Formula; Space group; System; Functional; Remark; Result
the aqueous equilibrium [VF(H2O)5]²⁺ ⇌ [VF(OH)(H2O)4]⁺ + H⁺; -; -; r2SCAN-D4/SMD//B3LYP-D4 with no outer waters and a literature proton hydration energy; "the same calculation in ωB97M-V/SMD missed its lab check; the method's mean absolute error on like measurements is 4.0 log units"; pKa at 25 °C -2.4
amorphous In2O3 (a-In2O3); -; O atom (bonded to 3 In at 2.05 to 2.12 Å), quenched sample no. 2, free of defects; LAK on r2SCAN geometries; "such values missed their lab check; a learned potential made the glass"; quadrupole coupling C_Q of ¹⁷O 4.76 MHz
low-cristobalite SiO2(101) (single-silanol coverage: 4.9 nm⁻²); -; "band of the Hf-N stretch of NH2 bonded to Hf and N (mixed with the skeletal bend at NH bonded to Hf and N; one mode per cell) at the reacting site after the step O-HfCl3* + N2H4 → O-HfCl2(NHNH2)* + HCl (earlier: HfCl4 binds at O-H and loses Cl as HCl), A_cell = 1.6 nm²"; DFT-PBEsol; the product may have lower forms; mean length of the stretching bonds 2.272 Å
the gas-phase dissociative ionization e⁻ + TaO(NH2)2 → Ta(NH2)2⁺ + O + 2 e⁻; -; -; PBE0-D3(BJ)//ωB97X-D3(BJ); "not checked against measurements; a ground state's spin is unsure"; thermochemical threshold energy at 0 K 14.43 eV
reduced-density amorphous InGaZnO4 (ρ = 4.75 g cm⁻³); -; "O atom (bonded to 1 In, 1 Ga and 1 Zn; 3.59 Å from the defect) at an O vacancy (charge 0; the missing O was bonded to 2 Ga and 1 Zn; nearest metals Ga at 2.1 Å, Ga at 2.4 Å, Zn at 2.6 Å, In at 3.6 Å and In at 3.6 Å)"; DFT (r2SCAN); "such values missed their lab check; a learned potential made the glass"; "quadrupole coupling C_Q of ¹⁷O 4.77 MHz; field-gradient asymmetry η 0.18"
Ge (Fd-3m) with B on 3.12% of the Ge sites (1.4×10²¹ cm⁻³); -; periodic array of neutral dopants, at the undoped r2SCAN lattice; DFT (r2SCAN); not checked against measurements; calculated change in the band gap from the dopants' lattice strain alone 0.100 eV
clean Ru(0001); -; ordered monolayer of the phosphonic acid C6H7O3P (R-PO(OH)2 → RPO3* + H2, R = phenyl), 1-molecule cell, 3.17 molecules/nm²; r2SCAN+rVV10 on rev-vdW-DF2 geometries; not checked against measurements; "reaction energy per molecule (from the uncoated surface and the gas, negative if favourable) -2.36 eV; work function of the uncoated surface 5.17 eV"
H-covered Ge(001)-2×1, strained by −3.0% in its plane; -; reaction H* + H* → H2(g) (recombinative desorption) with one atom from each of two neighbouring top atoms that aren't dimerised (GeH-H and GeH-H), lateral cell area of 2.41 nm²; transition-state theory on HSE06-D3(BJ)//r2SCAN+rVV10; "r2SCAN+rVV10 missed its lab check on barriers; a lower path may exist"; "log10 of the rate constant of crossing the barrier in s⁻¹ (300 °C) -3.2; log10 of the rate constant of crossing the barrier in s⁻¹ (400 °C) -0.4; log10 of the rate constant of crossing the barrier in s⁻¹ (500 °C) 1.7"
surface step Al(C2H5)2* + RhCl(CO)2* → Al(C2H5)2Cl* + Rh(CO)2* on the Al/Rh-terminated (110) face of RhAl; -; -; RPBE//rev-vdW-DF2; this method puts whole depositions too far uphill; reaction energy (each species adsorbed separately) -0.83 eV
CCHCHCHCC* → CCHCHCHC* + C* on Ir(111); -; -; harmonic transition-state theory on RPBE//rev-vdW-DF2; -; "log10 of the forward rate constant in s⁻¹ (200 °C) 2.5; log10 of the forward rate constant in s⁻¹ (300 °C) 4.4; log10 of the forward rate constant in s⁻¹ (400 °C) 5.7; log10 of the backward rate constant in s⁻¹ (300 °C, per site at unit coverages) 1.8"
a-In–Ga–Zn–O with cation ratio In:Ga:Zn = 1:2:1; -; "O atom (bonded to 1 In, 1 Ga and 1 Zn; 2.98 Å from the defect) at an O vacancy (charge +2; the missing O was bonded to 2 Ga and 1 Zn; nearest metals Zn at 2.2 Å, Ga at 2.3 Å, Ga at 2.6 Å, Zn at 3.3 Å and Zn at 3.5 Å)"; DFT (r2SCAN); "not checked against measurements; a learned potential made the glass; without the cell's charged background, about 0.2 eV higher per unit of positive charge; with the core hole its sign may differ"; "initial-state O 1s binding-energy shift (relative to its element's mean in the defect-free film) -0.34 eV; initial-state O 1s binding-energy shift (relative to the same atom without the defect) 0.20 eV"
the reaction MoBr2* + H* → MoBr* + HBr* on Mo/N-terminated β-Mo2N(001); -; -; rev-vdW-DF2; "this method missed its lab check; the program warned about an electronic state; only an estimate, as no saddle converged"; activation barrier from the separately adsorbed reactants 2.47 eV
β-Ga2O3; C2/m; Ni on the Ga site (NiGa), charge -1, spin 1, on the Ga site with 6 O at a mean 2.00 Å, about Cs symmetry, nucleus: O with 2 Ga at 1.80 Å and 1 Ni at 2.01 Å, 2.01 Å from the atom with the most spin; hybrid DFT (HSE06); -; net p spin on the atom (in its PAW sphere) 0.022 electrons
MeSO3H adsorbed on amorphous Si3N4 with 4.3 NH2 and 4.3 NH per nm²; -; coverage 0.86 per nm², intact; RPBE-D3//r2SCAN+rVV10; "not checked against measurements; one small patch, and a learned potential made the glass; the surface is metastable, as it has a lower form; at best metastable, as a reacted form is lower in r2SCAN+rVV10"; adsorption energy (negative if bound) -0.65 eV
one Ir atom on free-standing monolayer h-BN with a single B vacancy whose 3 rim atoms are replaced by O; -; -; rev-vdW-DF2 on r2SCAN+rVV10 geometries; the same calculation in r2SCAN+rVV10 missed its lab check; "binding energy (at its deepest site, against the free atom, positive if bound) 1.79 eV; energy relative to the free atom (at the transition state for passing through) 0.03 eV; energy relative to an adatom on the pristine sheet (at its deepest site) -0.80 eV; energy relative to an adatom on the pristine sheet (at the transition state for passing through) 1.02 eV"
MoP; P-6m2; free-standing 0.48 nm thick (0001) film, conduction along [1-100] at 300 K, 3 layers of atoms, each face ending in phosphorus; RPBE on rescaled r2SCAN geometries; "not checked against measurements; a lower magnetic state may have been missed"; "ballistic conductance per width 7.67 G₀/nm; ballistic conductance per cross-sectional area 1.24 ×10¹⁵ S/m²; ratio to the bulk's ballistic conductance per area 2.07; ratio to the bulk's conductivity (at the same constant relaxation time) 1.23"
CoSi2; Fm-3m; free-standing 3.07 nm thick (111) film, 30 atomic layers thick, terminated on each side by Si 0.77 Å above the next Co plane before relaxation, ordered top-side H adsorption at 8.2×10¹⁴ atoms/cm²; RPBE on rescaled r2SCAN geometries; this method missed its lab check on elements' work functions; work function (mean of the top and bottom faces) 4.58 eV
gaseous Mo((CH3)3CNH)Cl3; -; -; r2SCAN-D4//ωB97X-D3(BJ); the singlet is spin-contaminated, so the true gap may be twice this; energy of the singlet relative to the triplet 35.5 kJ/mol
pair of neutral Ge and Se atoms in vacuum; -; vs. Ecm, classical scattering on the repulsive part of V(r), lowest state found; scalar-relativistic LDA; not checked against measurements; "momentum-transfer cross section (at 100 eV) 3.84 Å²; momentum-transfer cross section (at 300 eV) 2.42 Å²; momentum-transfer cross section (at 1000 eV) 1.36 Å²; momentum-transfer cross section (at 3000 eV) 0.707 Å²"
pair of neutral Cl and Se atoms in vacuum; -; for the lowest-energy unrestricted determinant found; scalar-relativistic r2SCAN; -; "expectation value of S² (0.5 Å apart) 8.75; expectation value of S² (0.6 Å apart) 3.76; expectation value of S² (0.7 Å apart) 3.76; expectation value of S² (0.8 Å apart) 3.76; expectation value of S² (0.9 Å apart) 0.76; expectation value of S² (1 Å apart) 0.76"
O2 adsorbed on Cu(111); -; -; detailed balance with unit sticking on r2SCAN+rVV10//rev-vdW-DF2; the same calculation in rev-vdW-DF2 missed its lab check on binding energies; "log10 of the desorption rate constant in s⁻¹ (200 °C) 4.5; log10 of the desorption rate constant in s⁻¹ (300 °C) 6.6; log10 of the desorption rate constant in s⁻¹ (400 °C) 8.0"
gas-phase ion-pair formation e⁻ + GeMeI → GeI⁺ + CH3⁻ + e⁻; -; -; CCSD(T)//ωB97X-D3(BJ); not checked against measurements; thermochemical threshold energy at 0 K 9.74 eV
Al(EtCp) adsorbed on Al/Ni-terminated NiAl(110); -; -; detailed balance with unit sticking on RPBE//rev-vdW-DF2; the same calculation in rev-vdW-DF2 missed its lab check on binding energies; "log10 of the desorption rate constant in s⁻¹ (200 °C) 1.0; log10 of the desorption rate constant in s⁻¹ (300 °C) 3.9; log10 of the desorption rate constant in s⁻¹ (400 °C) 5.9"
OH-terminated a-MoO3 (4.1 OH/nm²) as a model for molybdenum native oxide; -; "reaction AcOH → OAc* + H* (by O-H scission; AcOH = acetic acid), slab cell with a surface area of 1.46 nm²"; r2SCAN+rVV10; one patch of a glass that a learned potential made; "length of the new H-O bond in the product 1.02 Å; length of the new O-Mo bond in the product 1.95 Å"